Relaxed structures from a DFT study of InAs (F-43m); under a constant hydrostatic pressure of 8 GPa, in shear on (111) along [11-2]

They can include metastable forms, forms that only their symmetry keeps from distorting, and reference structures, such as a clean host or a free molecule. Many lattices were held, and may come from another functional.

The crystal (InAs), relaxed in r2SCAN with the lattice free, under a hydrostatic pressure of 8 GPa:
{"group": "F-43m", "cell": {"a": 5.893}, "sites": [["As", "4c", 0.25, 0.25, 0.25], ["In", "4a", 0, 0, 0]]}

The crystal (InAs), relaxed in r2SCAN with its shear strain held at 1.4% and its other strains free, under a hydrostatic pressure of 8 GPa:
{"group": "Cm", "cell": {"a": 7.185, "b": 4.178, "c": 4.191, "beta": 125.57}, "sites": [["As", "2a", 0.2503, 0.5, 0.2505], ["In", "2a", 0.4997, 0.5, 0.9995]]}

The crystal (InAs), relaxed in r2SCAN with its shear strain held at 3.5% and its other strains free, under a hydrostatic pressure of 8 GPa:
{"group": "Cm", "cell": {"a": 7.138, "b": 4.192, "c": 4.228, "beta": 126.06}, "sites": [["As", "2a", 0.2509, 0.5, 0.2515], ["In", "2a", 0.4991, 0.5, 0.9985]]}

The crystal (InAs), relaxed in r2SCAN with its shear strain held at 7% and its other strains free, under a hydrostatic pressure of 8 GPa:
{"group": "Cm", "cell": {"a": 7.064, "b": 4.22, "c": 4.288, "beta": 126.94}, "sites": [["As", "2a", 0.2518, 0.5, 0.2529], ["In", "2a", 0.4982, 0.5, 0.9971]]}

The crystal (InAs), relaxed in r2SCAN with its shear strain held at 10.5% and its other strains free, under a hydrostatic pressure of 8 GPa:
{"group": "Cm", "cell": {"a": 6.996, "b": 4.249, "c": 4.348, "beta": 127.92}, "sites": [["As", "2a", 0.2527, 0.5, 0.2539], ["In", "2a", 0.4973, 0.5, 0.9961]]}

The crystal (InAs), relaxed in r2SCAN with its shear strain held at 14% and its other strains free, under a hydrostatic pressure of 8 GPa:
{"group": "Cm", "cell": {"a": 6.933, "b": 4.28, "c": 4.407, "beta": 128.97}, "sites": [["As", "2a", 0.2537, 0.5, 0.2548], ["In", "2a", 0.4963, 0.5, 0.9952]]}

The crystal (InAs), relaxed in r2SCAN with its shear strain held at 17.5% and its other strains free, under a hydrostatic pressure of 8 GPa:
{"group": "Cm", "cell": {"a": 6.875, "b": 4.31, "c": 4.465, "beta": 130.07}, "sites": [["As", "2a", 0.2547, 0.5, 0.2556], ["In", "2a", 0.4953, 0.5, 0.9944]]}

The crystal (InAs), relaxed in r2SCAN with its shear strain held at 21% and its other strains free, under a hydrostatic pressure of 8 GPa:
{"group": "Cm", "cell": {"a": 6.82, "b": 4.34, "c": 4.523, "beta": 131.18}, "sites": [["As", "2a", 0.2558, 0.5, 0.2566], ["In", "2a", 0.4942, 0.5, 0.9934]]}

The crystal (InAs), relaxed in r2SCAN with its shear strain held at 24.5% and its other strains free, under a hydrostatic pressure of 8 GPa:
{"group": "Cm", "cell": {"a": 6.769, "b": 4.37, "c": 4.58, "beta": 132.32}, "sites": [["As", "2a", 0.257, 0.5, 0.2575], ["In", "2a", 0.493, 0.5, 0.9925]]}

The crystal (InAs), relaxed in r2SCAN with its shear strain held at 28% and its other strains free, under a hydrostatic pressure of 8 GPa:
{"group": "Cm", "cell": {"a": 6.725, "b": 4.391, "c": 4.639, "beta": 133.45}, "sites": [["As", "2a", 0.2589, 0.5, 0.2593], ["In", "2a", 0.4911, 0.5, 0.9907]]}

The crystal (InAs), relaxed in r2SCAN with its shear strain held at 31.5% and its other strains free, under a hydrostatic pressure of 8 GPa:
{"group": "Cm", "cell": {"a": 6.688, "b": 4.41, "c": 4.699, "beta": 134.62}, "sites": [["As", "2a", 0.2612, 0.5, 0.2612], ["In", "2a", 0.4888, 0.5, 0.9888]]}

The crystal (InAs), relaxed in r2SCAN with its shear strain held at 26.25% and its other strains free, under a hydrostatic pressure of 8 GPa:
{"group": "Cm", "cell": {"a": 6.747, "b": 4.38, "c": 4.61, "beta": 132.88}, "sites": [["As", "2a", 0.258, 0.5, 0.2584], ["In", "2a", 0.492, 0.5, 0.9916]]}

The crystal (InAs), relaxed in PBEsol with the lattice free, under a hydrostatic pressure of 8 GPa:
{"group": "F-43m", "cell": {"a": 5.867}, "sites": [["As", "4d", 0.25, 0.25, 0.75], ["In", "4a", 0, 0, 0]]}

The crystal (InAs), relaxed in PBEsol with its shear strain held at 1.4% and its other strains free, under a hydrostatic pressure of 8 GPa:
{"group": "Cm", "cell": {"a": 7.152, "b": 4.157, "c": 4.173, "beta": 125.54}, "sites": [["As", "2a", 0.2504, 0.5, 0.2508], ["In", "2a", 0.4996, 0.5, 0.9992]]}

The crystal (InAs), relaxed in PBEsol with its shear strain held at 3.5% and its other strains free, under a hydrostatic pressure of 8 GPa:
{"group": "Cm", "cell": {"a": 7.105, "b": 4.174, "c": 4.209, "beta": 126.05}, "sites": [["As", "2a", 0.2509, 0.5, 0.2516], ["In", "2a", 0.4991, 0.5, 0.9984]]}

The crystal (InAs), relaxed in PBEsol with its shear strain held at 7% and its other strains free, under a hydrostatic pressure of 8 GPa:
{"group": "Cm", "cell": {"a": 7.031, "b": 4.202, "c": 4.268, "beta": 126.93}, "sites": [["As", "2a", 0.2518, 0.5, 0.2529], ["In", "2a", 0.4982, 0.5, 0.9971]]}

The crystal (InAs), relaxed in PBEsol with its shear strain held at 10.5% and its other strains free, under a hydrostatic pressure of 8 GPa:
{"group": "Cm", "cell": {"a": 6.964, "b": 4.231, "c": 4.328, "beta": 127.93}, "sites": [["As", "2a", 0.2528, 0.5, 0.254], ["In", "2a", 0.4972, 0.5, 0.996]]}

The crystal (InAs), relaxed in PBEsol with its shear strain held at 14% and its other strains free, under a hydrostatic pressure of 8 GPa:
{"group": "Cm", "cell": {"a": 6.899, "b": 4.263, "c": 4.385, "beta": 128.98}, "sites": [["As", "2a", 0.2537, 0.5, 0.2547], ["In", "2a", 0.4963, 0.5, 0.9953]]}

The crystal (InAs), relaxed in PBEsol with its shear strain held at 17.5% and its other strains free, under a hydrostatic pressure of 8 GPa:
{"group": "Cm", "cell": {"a": 6.841, "b": 4.293, "c": 4.443, "beta": 130.07}, "sites": [["As", "2a", 0.2547, 0.5, 0.2557], ["In", "2a", 0.4953, 0.5, 0.9943]]}

The crystal (InAs), relaxed in PBEsol with its shear strain held at 24.5% and its other strains free, under a hydrostatic pressure of 8 GPa:
{"group": "Cm", "cell": {"a": 6.733, "b": 4.353, "c": 4.556, "beta": 132.33}, "sites": [["As", "2a", 0.2572, 0.5, 0.2578], ["In", "2a", 0.4928, 0.5, 0.9922]]}

The crystal (InAs), relaxed in PBEsol with its shear strain held at 21% and its other strains free, under a hydrostatic pressure of 8 GPa:
{"group": "Cm", "cell": {"a": 6.785, "b": 4.324, "c": 4.5, "beta": 131.2}, "sites": [["As", "2a", 0.2559, 0.5, 0.2566], ["In", "2a", 0.4941, 0.5, 0.9934]]}

The crystal (InAs), relaxed in RPBE with the lattice free, under a hydrostatic pressure of 8 GPa:
{"group": "F-43m", "cell": {"a": 5.984}, "sites": [["As", "4c", 0.25, 0.25, 0.25], ["In", "4a", 0, 0, 0]]}

The crystal (InAs), relaxed in RPBE with its shear strain held at 1.4% and its other strains free, under a hydrostatic pressure of 8 GPa:
{"group": "Cm", "cell": {"a": 7.295, "b": 4.239, "c": 4.256, "beta": 125.54}, "sites": [["As", "2a", 0.2504, 0.5, 0.2508], ["In", "2a", 0.4996, 0.5, 0.9992]]}

The crystal (InAs), relaxed in RPBE with its shear strain held at 3.5% and its other strains free, under a hydrostatic pressure of 8 GPa:
{"group": "Cm", "cell": {"a": 7.247, "b": 4.256, "c": 4.293, "beta": 126.03}, "sites": [["As", "2a", 0.2509, 0.5, 0.2517], ["In", "2a", 0.4991, 0.5, 0.9983]]}

The crystal (InAs), relaxed in RPBE with its shear strain held at 7% and its other strains free, under a hydrostatic pressure of 8 GPa:
{"group": "Cm", "cell": {"a": 7.171, "b": 4.284, "c": 4.354, "beta": 126.91}, "sites": [["As", "2a", 0.2517, 0.5, 0.2528], ["In", "2a", 0.4983, 0.5, 0.9972]]}

The crystal (InAs), relaxed in RPBE with its shear strain held at 10.5% and its other strains free, under a hydrostatic pressure of 8 GPa:
{"group": "Cm", "cell": {"a": 7.103, "b": 4.313, "c": 4.415, "beta": 127.9}, "sites": [["As", "2a", 0.2527, 0.5, 0.2539], ["In", "2a", 0.4973, 0.5, 0.9961]]}

The crystal (InAs), relaxed in RPBE with its shear strain held at 14% and its other strains free, under a hydrostatic pressure of 8 GPa:
{"group": "Cm", "cell": {"a": 7.042, "b": 4.343, "c": 4.476, "beta": 128.96}, "sites": [["As", "2a", 0.2537, 0.5, 0.2547], ["In", "2a", 0.4963, 0.5, 0.9953]]}

The crystal (InAs), relaxed in RPBE with its shear strain held at 17.5% and its other strains free, under a hydrostatic pressure of 8 GPa:
{"group": "Cm", "cell": {"a": 6.982, "b": 4.373, "c": 4.536, "beta": 130.03}, "sites": [["As", "2a", 0.2547, 0.5, 0.2557], ["In", "2a", 0.4953, 0.5, 0.9943]]}

The crystal (InAs), relaxed in RPBE with its shear strain held at 21% and its other strains free, under a hydrostatic pressure of 8 GPa:
{"group": "Cm", "cell": {"a": 6.927, "b": 4.403, "c": 4.595, "beta": 131.15}, "sites": [["As", "2a", 0.2558, 0.5, 0.2566], ["In", "2a", 0.4942, 0.5, 0.9934]]}

The crystal (InAs), relaxed in RPBE with its shear strain held at 28% and its other strains free, under a hydrostatic pressure of 8 GPa:
{"group": "Cm", "cell": {"a": 6.832, "b": 4.458, "c": 4.713, "beta": 133.45}, "sites": [["As", "2a", 0.2587, 0.5, 0.2591], ["In", "2a", 0.4913, 0.5, 0.9909]]}

The crystal (InAs), relaxed in RPBE with its shear strain held at 31.5% and its other strains free, under a hydrostatic pressure of 8 GPa:
{"group": "Cm", "cell": {"a": 6.796, "b": 4.471, "c": 4.775, "beta": 134.6}, "sites": [["As", "2a", 0.2615, 0.5, 0.2615], ["In", "2a", 0.4885, 0.5, 0.9885]]}

The crystal (InAs), relaxed in RPBE with its shear strain held at 24.5% and its other strains free, under a hydrostatic pressure of 8 GPa:
{"group": "Cm", "cell": {"a": 6.88, "b": 4.428, "c": 4.655, "beta": 132.29}, "sites": [["As", "2a", 0.2574, 0.5, 0.258], ["In", "2a", 0.4926, 0.5, 0.992]]}
